Calculated properties

Compound	System	Functional	Remark	Effect of solute on work of separation, per solute atom, Rice-Wang (positive = cohesion-enhancing, negative = embrittling), ground-state solute site on either fracture surface [eV]	Change in ideal work of separation per area, solute in its most stable free-surface site on either side [J/m²]	Surface segregation energy from a substitutional site in bulk RuAl, solute at its most stable site on either fracture surface (negative if bound) [eV]
RuAl (CsCl prototype), Σ3 (111)[1-10] symmetric tilt grain boundary, Zn on Ru site	solute coverage of one atom per 0.62 nm²	DFT-r2SCAN	not checked against measurements; a lower, rearranged form isn't counted; the fracture surfaces are metastable	-1.64	-0.43	-1.72